We ran r2SCAN+D3(BJ) on C2H3CuClN (space group P21/m, #11) and found that its formation energy from the elements is -0.13 eV/atom.

When ZnSc2SnN4 (space group I-4, #82) is calculated with HISS, the atomic volume is 13.8 Å³/atom.

We ran HSE06 on černýite (copper cadmium tin sulfide) and found that its unit-cell edge length a is 5.617 angstrom, its unit cell dimension c is 10.91 angstrom, its density is 4.692 g/cm3, its average distance from each atom to its closest neighbor is 2.378 angstrom, its shortest Cd–neighbor distance in the first coordination shell is 2.546 angstrom and its longest Cd–neighbour distance in the first coordination sphere is 2.546 angstrom. When it is measured, a = 5.586, c = 10.834 Å (stannite, 300 K) and the density is 4.77 g/cm³ (tetragonal, X-ray density).

We ran HSE06 on K3Li2I5 (space group Imm2, #44) and found that its calculated energy band gap is 4.75 eV.

We ran r²SCAN on Nb6CN5 (space group R32, #155) and found that its atomic volume is 10.9 Å³/atom.

We ran GGA-PBEsol on Ba2LuAgO4 (space group P4/mmm, #123) and found that its atomic volume is 19.0 Å³/atom.

We ran GGA-PBEsol on RbZnSbI6 (space group P312, #149) (remark: doubtful) and found that its directionally averaged hole effective mass (harmonic mean) is 2.714 m_0.

We ran GGA-PBEsol on Ta2VC2Si (space group I4mm) and found that its formation energy from the elements is -0.35 eV/atom.

We ran HISS on VMoGe4 (space group Cmmm, #65) and found that its calculated energy band gap is 0.00 eV.

When Sn4S6TeSe (space group Pm, #6) is calculated with LDA (remark: doubtful: it includes the strain energy of another functional's geometry), the formation energy from the elements is -0.41 eV/atom.

When LaNiGa5 (space group P4/mmm, #123) is calculated with MACE-MPA-0 (machine-learned potential), the B_0 is 72 GPa.

When K2PbSnP2 (space group P3m1, #156) is calculated with LDA (remark: doubtful), the effective mass of electrons is 0.12 m_0.